First-principles data

Task: estimate the PBEsol+D3 result for the strontium gold antimonide Sr2AuSb in Fm-3m, No. 225.
Answer: formation energy -0.95 eV/atom